DFT results

Task: estimate the HSE06 hybrid DFT result for PdAgZn [I4mm] (remark: doubtful: it relaxed to a cell whose proportions differ from the given one's by over 8%; without LO-TO splitting).
Answer: ω_max(Γ) 179 1/cm

Q: What does AM05 give for RuNb3 [#225] (pressurized to 15 GPa) (remark: without LO-TO splitting)?
A: The ω_max(Γ) is 262 1/cm.

Q: What does r2SCAN meta-GGA give for VCaSb2 [#160] (remark: without LO-TO splitting)?
A: The ω_max(Γ) is 199 1/cm.

Q: What does DFT (PBEsol) give for ZnHg2Se3 [#156] (pressurized to 2 GPa) (remark: without LO-TO splitting)?
A: The ω_max(Γ) is 224 1/cm.